Computed values

Task: estimate the PBE0@PBE result for SrAl2ZrO6 (Imm2) (at 3 GPa).
Answer: theoretical minimum vertical band gap 6.186 eV

Task: estimate the LAK result for KScZr2O6 (Amm2).
Answer: hole effective mass (harmonic mean over directions) 1.857 m0

Q: What does vdW-DF-C09 give for Pd3Co2NiSi3 (Pm) (same cell size and shape as Pd3Pt2NiSi3)?
A: The theoretical band gap is 0.00 eV.

Task: estimate the rev-vdW-DF2 result for W2SSe3 (Pmm2).
Answer: energy relative to the Pmn21 ordering 0.431 meV atom⁻¹

Q: What does DFT (PBE) give for Nb2O5 (I4/mmm)?
A: The formation energy from the elements is -2.54 eV atom⁻¹.
In experiments on Nb2O5 (phase not stated), the formation enthalpy is -1940 kJ/mol (298 K).

Q: What does r2SCAN meta-GGA give for Ag2Cu3Al3 (C2/m)?
A: The lattice parameter along the a axis is 9.385 angstrom, the b is 4.511 angstrom, the cell parameter along the c axis is 5.682 angstrom, the ρ is 7.101 g cm⁻³, the mean nearest-neighbour distance is 2.550 angstrom and the β (conventional cell) is 108.7 degrees.

Q: What does SevenNet-0 (machine-learned potential) give for TiMoSi (P-62m)?
A: The formation energy from the elements is -0.75 eV atom⁻¹.

Task: estimate the SevenNet-0 (machine-learned potential) result for Si5CGe4 (R3m) (ε_biax = +2% in the (0001) plane).
Answer: V/N 20.0 A^3/atom